Relaxed structures from a DFT study of Zn on Ga's site next to interstitial H in InGaAs2 (P-4m2); In and Ga in alternate (001) planes (the real alloy is mostly random)

They can include metastable forms, forms that only their symmetry keeps from distorting, and reference structures, such as a clean host or a free molecule. Many lattices were held, and may come from another functional. Learned potentials proposed many of the starting structures, and made any amorphous part.

A supercell with the defect (32 As, 15 Ga, 1 H, 16 In and 1 Zn atoms), relaxed in r2SCAN:
65
Lattice="8.306 -8.306 0 8.306 8.306 0 0 0 11.8449" pbc="T T T"
In 4.177 0.01 0.01
In 4.18 4.176 0.006
As 7.932 -6.221 1.376
As 4.159 -2.068 1.604
As 8.315 -2.053 1.618
As 12.466 -2.062 1.603
As 4.244 2.093 1.561
As 8.323 2.085 1.587
As 12.372 2.087 1.578
As 8.32 6.223 1.616
H 9.098 -6.194 2.358
Ga 6.271 2.065 2.935
Ga 2.097 -2.095 2.984
Ga 6.229 -2.083 2.97
Ga 10.402 -2.079 2.981
Ga 10.35 2.064 2.975
Ga 14.37 2.065 2.989
Ga 6.231 6.216 2.967
Zn 2.547 2.066 3.247
As 6.227 -4.165 4.328
As 10.383 -4.135 4.331
As 2.076 -0.037 4.333
As 6.23 -0.004 4.326
As 10.38 -0.005 4.331
As 14.532 -0.012 4.33
As 6.233 4.135 4.323
As 10.381 4.132 4.332
In 8.318 -8.287 5.922
In 4.151 -4.14 5.93
In 8.319 -4.146 5.92
In 12.454 -4.123 5.924
In 4.144 -0.005 5.928
In 8.303 0.006 5.928
In 12.456 0.01 5.931
In 8.304 4.167 5.928
As 8.31 -6.22 7.523
As 4.151 -2.07 7.526
As 8.302 -2.077 7.519
As 12.458 -2.066 7.525
As 4.155 2.087 7.512
As 8.306 2.084 7.52
As 12.46 2.085 7.524
As 8.301 6.245 7.518
Ga 6.225 -2.079 8.869
Ga 10.381 -2.092 8.879
Ga 2.082 2.069 8.879
Ga 6.228 2.066 8.88
Ga 10.38 2.065 8.882
Ga 14.538 2.067 8.879
Ga 6.225 6.215 8.871
Ga 10.378 6.221 8.879
As 6.209 -4.149 10.224
As 2.1 -0.008 10.245
As 6.235 -0.015 10.237
As 10.382 -0.016 10.239
As 14.522 -0.02 10.229
As 6.236 4.149 10.235
As 10.38 4.146 10.24
As 10.402 -4.166 10.252
In 4.144 -4.128 11.842
In 8.293 -4.046 11.787
In 8.308 0.011 11.84
In 12.454 0.003 11.84
In 8.307 4.164 11.84
In 8.308 8.225 11.792

A supercell with the defect (32 As, 15 Ga, 1 H, 16 In and 1 Zn atoms), relaxed in HSE06:
65
Lattice="8.306 -8.306 0 8.306 8.306 0 0 0 11.8449" pbc="T T T"
In 4.178 0.005 0.004
In 4.18 4.178 0.004
As 7.927 -6.221 1.37
As 4.26 2.089 1.546
As 4.158 -2.068 1.6
As 8.315 -2.054 1.614
As 12.465 -2.061 1.599
As 8.327 2.085 1.582
As 12.376 2.085 1.574
As 8.319 6.222 1.612
H 9.085 -6.184 2.354
Ga 6.277 2.065 2.935
Ga 2.097 -2.098 2.984
Ga 6.228 -2.082 2.969
Ga 10.401 -2.077 2.982
Ga 10.353 2.064 2.973
Ga 14.371 2.066 2.991
Ga 6.23 6.217 2.967
Zn 2.569 2.061 3.249
As 6.225 -4.163 4.333
As 10.385 -4.131 4.338
As 2.078 -0.046 4.343
As 6.229 -0.003 4.33
As 10.378 -0.002 4.337
As 14.532 -0.011 4.335
As 6.232 4.137 4.328
As 10.382 4.13 4.335
In 8.318 -8.288 5.924
In 4.151 -4.142 5.932
In 8.319 -4.147 5.919
In 12.454 -4.121 5.926
In 4.145 -0.013 5.931
In 8.301 0.006 5.93
In 12.455 0.007 5.929
In 8.304 4.168 5.927
As 8.309 -6.219 7.52
As 4.151 -2.073 7.526
As 8.301 -2.077 7.515
As 12.459 -2.065 7.524
As 4.155 2.086 7.506
As 8.305 2.086 7.516
As 12.459 2.082 7.52
As 8.301 6.245 7.516
Ga 6.226 -2.079 8.87
Ga 10.38 -2.091 8.88
Ga 2.082 2.07 8.879
Ga 6.227 2.067 8.879
Ga 10.38 2.066 8.882
Ga 14.537 2.067 8.879
Ga 6.226 6.218 8.872
Ga 10.378 6.222 8.881
As 6.206 -4.148 10.227
As 6.236 -0.015 10.238
As 10.379 -0.015 10.243
As 14.521 -0.018 10.234
As 10.379 4.146 10.244
As 6.236 4.151 10.237
As 10.4 -4.164 10.257
As 2.098 -0.007 10.25
In 4.143 -4.129 11.843
In 8.288 -4.047 11.785
In 8.307 0.009 11.841
In 12.451 0.001 11.839
In 8.306 4.163 11.839
In 8.306 8.224 11.792

A supercell with the defect (32 As, 15 Ga, 1 H, 16 In and 1 Zn atoms), relaxed in PBEsol:
65
Lattice="8.306 -8.306 0 8.306 8.306 0 0 0 11.8449" pbc="T T T"
In 4.178 0.011 0.007
In 4.181 4.182 0.003
As 7.929 -6.219 1.374
As 4.159 -2.065 1.603
As 12.466 -2.059 1.602
As 8.314 -2.05 1.62
As 4.245 2.096 1.558
As 8.323 2.087 1.583
As 12.373 2.091 1.576
As 8.32 6.222 1.619
H 9.107 -6.167 2.381
Ga 6.272 2.062 2.933
Ga 6.228 -2.084 2.97
Ga 10.402 -2.084 2.98
Ga 10.35 2.058 2.972
Ga 14.371 2.063 2.991
Ga 6.23 6.212 2.968
Ga 10.404 6.204 2.983
Zn 2.552 2.057 3.241
As 6.226 -4.164 4.33
As 10.383 -4.145 4.327
As 2.072 -0.038 4.329
As 6.228 -0.004 4.326
As 10.38 -0.009 4.332
As 14.533 -0.014 4.332
As 6.233 4.132 4.324
As 10.383 4.126 4.332
In 8.317 -8.284 5.924
In 4.151 -4.139 5.932
In 8.32 -4.143 5.919
In 12.454 -4.123 5.923
In 4.139 -0.003 5.923
In 8.302 0.008 5.927
In 12.456 0.011 5.93
In 8.305 4.171 5.927
As 8.309 -6.215 7.524
As 4.149 -2.065 7.524
As 8.302 -2.074 7.518
As 12.457 -2.064 7.525
As 4.154 2.088 7.511
As 8.306 2.087 7.519
As 12.46 2.085 7.524
As 8.301 6.248 7.518
Ga 6.224 -2.08 8.866
Ga 10.381 -2.097 8.88
Ga 2.081 2.066 8.879
Ga 6.228 2.063 8.879
Ga 10.38 2.061 8.882
Ga 14.538 2.063 8.88
Ga 6.225 6.215 8.871
Ga 10.377 6.218 8.879
As 6.207 -4.149 10.222
As 2.101 -0.011 10.246
As 6.235 -0.017 10.236
As 10.382 -0.02 10.24
As 14.527 -0.021 10.234
As 6.236 4.147 10.234
As 10.38 4.143 10.24
As 10.4 -4.168 10.254
In 4.144 -4.123 11.84
In 8.287 -4.044 11.788
In 8.307 0.01 11.839
In 12.454 0.006 11.839
In 8.307 4.168 11.838
In 8.315 8.226 11.798

A supercell with the defect (32 As, 15 Ga, 1 H, 16 In and 1 Zn atoms), relaxed in RPBE:
65
Lattice="8.306 -8.306 0 8.306 8.306 0 0 0 11.8449" pbc="T T T"
In 4.148 -4.124 -0.001
In 4.18 0.007 0.002
As 7.935 -6.214 1.38
As 4.246 2.095 1.545
As 4.16 -2.065 1.604
As 12.465 -2.057 1.603
As 8.314 -2.044 1.623
As 8.323 2.088 1.584
As 12.373 2.089 1.579
As 8.32 6.219 1.622
H 9.097 -6.16 2.391
Ga 6.268 2.062 2.93
Ga 6.227 -2.083 2.973
Ga 10.401 -2.083 2.98
Ga 10.349 2.054 2.975
Ga 14.371 2.063 2.996
Ga 6.229 6.211 2.969
Ga 10.405 6.197 2.983
Zn 2.551 2.05 3.232
As 6.227 -4.164 4.331
As 10.37 -4.148 4.319
As 2.062 -0.045 4.322
As 6.223 -0.001 4.326
As 10.378 -0.011 4.335
As 14.533 -0.016 4.331
As 6.229 4.13 4.323
As 10.382 4.122 4.333
In 8.315 -8.282 5.926
In 4.152 -4.138 5.933
In 8.317 -4.14 5.925
In 12.442 -4.117 5.914
In 4.13 -0.006 5.919
In 8.298 0.011 5.927
In 12.456 0.013 5.932
In 8.302 4.172 5.927
As 8.309 -6.215 7.526
As 4.15 -2.066 7.526
As 8.303 -2.07 7.52
As 12.459 -2.063 7.525
As 4.153 2.089 7.503
As 8.306 2.088 7.52
As 12.462 2.086 7.527
As 8.303 6.249 7.519
Ga 6.226 -2.083 8.868
Ga 10.382 -2.096 8.879
Ga 2.085 2.066 8.876
Ga 6.225 2.062 8.874
Ga 10.381 2.06 8.882
Ga 14.54 2.062 8.885
Ga 6.228 6.215 8.872
Ga 10.378 6.215 8.88
As 6.212 -4.152 10.226
As 10.404 -4.17 10.25
As 2.104 -0.011 10.242
As 6.238 -0.018 10.232
As 10.384 -0.02 10.239
As 14.533 -0.022 10.237
As 6.239 4.145 10.23
As 10.384 4.14 10.241
In 12.489 -4.119 11.844
In 8.298 -4.036 11.791
In 8.308 0.015 11.838
In 12.458 0.008 11.839
In 8.308 4.168 11.837
In 8.324 8.225 11.804
